We ran DFT (r2SCAN) on Cu1 F1 Sr1 Te1 (space group P4/nmm, no. 129) (uniaxially strained by -2.4% along [100]) and found that its energy relative to the unstrained structure is 3.397 meV per atom and its uniaxial tensile stress (negative in compression) is -2.200 GPa. When In3 Mg1 (space group Pm-3m, no. 221) is calculated with PET-OMAD-S (machine-learned potential), the lowest zone-center optical phonon frequency (negative if imaginary) is 63.62 cm⁻¹. We ran hybrid DFT (HSE06) on CaIn2O4 (space group Cmcm) (remark: without LO-TO splitting) and found that its highest Γ-point phonon frequency is 640 cm⁻¹. We ran DFT-PBEsol on ZnHfSb (space group P4/nmm) and found that its lowest zone-center optical phonon frequency (negative if imaginary) is 84.03 cm⁻¹. We ran DFT (r2SCAN) on AlB5N6 (space group P3m1) (at 5 GPa) and found that its dilatation ΔV/V is -1.431 %. We ran vdW-DF2 on Pd1 Sb2 Zn1 (space group P-3m1, no. 164) and found that its cell volume per atom is 25.2 Å³ per atom. We ran BEEF-vdW on YPtGe (space group P63mc) and found that its cell volume per atom is 20.2 Å³ per atom. When F4 Pb1 (space group I4_1/amd, no. 141) is calculated with DFT-PBEsol, the lowest zone-center optical phonon frequency (negative if imaginary) is 80.04 cm⁻¹, the mean high-frequency relative permittivity is 3.384 and the n∞ (orientational average) is 1.839. When MgZn5Se6 (space group Cm) is calculated with hybrid DFT (HSE06), the formation energy is -0.96 eV per atom. When Ag2 Cd1 Ge1 Se2 Te2 (space group C2, no. 5) is calculated with PET-OMAD-S (machine-learned potential) (remark: without LO-TO splitting), the highest Γ-point phonon frequency is 247 cm⁻¹. We ran RS-DDH on Cs1 H1 Se1 (space group Ama2, no. 40) and found that its theoretical band gap is 4.81 eV. When MnGaF6 (space group R-3) is calculated with DFT (r2SCAN), the DOS near EF (about ±0.2 eV) is 0.427 states/eV per atom, the spin polarization near the Fermi level is 100 % and the maximum local spin moment is 3.540 μ_B. When Be1 S4 Zn3 (space group P-43m, no. 215) (uniaxially strained by -0.8% along [001]) is calculated with PET-OMat-S (machine-learned potential), the cell volume per atom is 18.6 Å³ per atom. We ran DFT-PBEsol on Br3 N1 Y2 (space group C2/m, no. 12) and found that its theoretical band gap is 1.81 eV. When chalcopyrite ZnGeSb2 ((001) plane strained biaxially by -3%) is calculated with DFT-PBEsol, the energy relative to the unstrained structure is 13.16 meV per atom and the average in-plane stress (tensile positive) is -2.619 GPa. We ran rigid-ion Morse (force field) on Mg1 O2 Zn1 (space group P3m1, no. 156) (superlattice period 3 + 3) and found that its cell volume per atom is 11.8 Å³ per atom. We ran r²SCAN-L on Al1 Cu1 Mg1 (space group Imma, no. 74) and found that its cell volume per atom is 15.5 Å³ per atom. When BaSr2ZnSi2O8 (space group P-3m1) is calculated with DFT (r2SCAN), the me* is 0.40 m₀. We ran rev-vdW-DF2 on Cd1 Ni1 (space group Pnma, no. 62) (remark: doubtful: it includes the strain energy of another functional's geometry) and found that its formation energy is 0.08 eV per atom. When Ca2PdAu (space group Fm-3m) is calculated with DFT (LDA), the DOS near EF (about ±0.2 eV) is 0.471 states/eV per atom and the average electron speed at the Fermi level is 6.756 10⁵ m/s. When Bi1 In4 Sb3 (space group P-43m, no. 215) (+4.5% (001) biaxial strain, out-of-plane dimension fixed) is calculated with MACE-MPA-0 (machine-learned potential), the energy relative to the unstrained structure is 36.29 meV per atom and the average in-plane stress (tensile positive) is 3.136 GPa. When Al1 P1 S1 Si1 (space group P3m1, no. 156) is calculated with r²SCAN+rVV10, the theoretical band gap is 1.23 eV. When Al6 Co1 Zn2 (space group P-62m, no. 189) is calculated with HISS, the theoretical band gap is 0.00 eV. We ran optB88-vdW on Zn4SSeTe2 (space group R3m) (remark: doubtful: it includes the strain energy of another functional's geometry) and found that its formation energy is -0.59 eV per atom. When MgSc2O (space group R-3m) is calculated with MS2, the DOS near EF (about ±0.2 eV) is 0.638 states/eV per atom and the average electron speed at the Fermi level is 3.086 10⁵ m/s. We ran PET-MAD-S 1.6 (machine-learned potential) on Ag1 Pb1 Sc1 (space group F-43m, no. 216) and found that its lowest zone-center optical phonon frequency (negative if imaginary) is 132.8 cm⁻¹. We ran PET-OMAD-S (machine-learned potential) on RbLaSeTe (space group R3m) (remark: without LO-TO splitting) and found that its highest Γ-point phonon frequency is 139 cm⁻¹. We ran MACE-MPA-0 (machine-learned potential) on Au2 Ba1 Sn1 Te4 (space group I222, no. 23) and found that its lowest zone-center optical phonon frequency (negative if imaginary) is 19.69 cm⁻¹. We ran rVV10 on Pt2 S1 Se5 Zr1 (space group P3m1, no. 156) and found that its cell volume per atom is 22.7 Å³ per atom. When Cu1 In1 Pt1 Sc1 (space group F-43m, no. 216) (in the unit cell of ScPtPdIn) is calculated with WC, the DOS near EF (about ±0.2 eV) is 0.534 states/eV per atom and the average electron speed at the Fermi level is 5.623 10⁵ m/s. We ran vdW-DF2 on Cs1 K2 O8 P2 Sc1 (space group P-3m1, no. 164) (uniaxially strained by +2.4% along [11-20]) and found that its theoretical band gap is 3.73 eV. We ran hybrid DFT (HSE06) on Hf3 Sn2 Ta3 (space group R32, no. 155) and found that its cell volume per atom is 20.3 Å³ per atom.